r²SCAN predicts that BaFRhSb (space group P4/nmm) has a magnetisation of 0.040 T and a spin polarisation at Fermi level of 10 %.

r²SCAN gives Ce₂N₃Y (space group Immm) a magnetisation of 0.16 T and a spin polarisation at Fermi level of 70 %.

r²SCAN gives monoclinic K3Fe(CN)6 (space group P21/c) a magnetisation of 0.040 T.

r²SCAN gives As₂CoSc₆ (space group P6̄2m) a magnetisation of 0.24 T and a spin polarisation at Fermi level of 49 %.

r²SCAN gives ordered Ba₀.₃₇₅Sr₀.₁₂₅Ca₀.₅ (space group I4/mmm) a magnetisation of 0.001 T and a spin polarisation at Fermi level of 9 %.

r²SCAN predicts that CoFe₇ (space group Im3̄m) has a magnetisation of 2.55 T and a spin polarisation at Fermi level of -64 %.

r²SCAN+rVV10 predicts that FNpS₂Tl (space group P2₁/m) has a magnetisation of 0.27 T.

r²SCAN gives Ag₂EuZn₃ (space group P6/mmm) a magnetisation of 0.74 T and a spin polarisation at Fermi level of 34 %.

r²SCAN predicts that CoGa₄Rh₃ (space group P4/mmm) has a magnetisation of 0.12 T and a spin polarisation at Fermi level of 31 %.

r²SCAN+U gives TlMgUBr6 (space group P-31c) a magnetisation of 0.11 T.

r²SCAN gives GeMn₇N₂ (space group P4/mmm) a magnetisation of 0.24 T and a spin polarisation at Fermi level of -18 %.

r²SCAN gives Pd14AgGe (space group Amm2) a magnetisation of 0.15 T and a spin polarisation at Fermi level of -55 %.

r²SCAN gives Y6NiPd (space group Pmc21) a magnetisation of 0.079 T and a spin polarisation at Fermi level of 14 %.

r²SCAN+U predicts that Ca3Ni2V3O12 (space group I-42d) has a magnetisation of 0.15 T.

r²SCAN predicts that Co₆FePt (space group C2/m) has a magnetisation of 1.82 T and a spin polarisation at Fermi level of -67 %.

r²SCAN gives BaN₄Na₃O₁₂ (space group R32) a magnetisation of 0.043 T and a spin polarisation at Fermi level of 100 %.